DFT results

According to DFT-r2SCAN, BaIrAl₄ (Pmma, #51) has a shear modulus G of 41.5 GPa, a tensile modulus of 102 GPa, a ν of 0.22, a mass density of 5.59 g/cm³, a hydrostatic bulk modulus of 58.0 GPa and a universal anisotropic index of 0.70.
At the r²SCAN+rVV10 level, C₁₂H₃₃F₁₂N₆NaO₁₂Si₂ (P1̄, #2) shows a shear modulus G of 11.4 GPa, a tensile modulus of 30.2 GPa, a ν of 0.33, a mass density of 1.97 g/cm³, a hydrostatic bulk modulus of 27.2 GPa and a universal anisotropic index of 1.3.
According to DFT-r2SCAN, Ca₄Ag₃Au (Pmm2, #25) has a shear modulus G of 16.5 GPa, a tensile modulus of 43.8 GPa, a ν of 0.33, a mass density of 5.37 g/cm³, a hydrostatic bulk modulus of 41.1 GPa and a universal anisotropic index of 0.57.
According to DFT-r2SCAN, ScZrSi (P6̄2m, #189) has a shear modulus G of 67.1 GPa, a tensile modulus of 167 GPa, a ν of 0.25, a mass density of 4.62 g/cm³, a hydrostatic bulk modulus of 109 GPa and a universal anisotropic index of 0.27.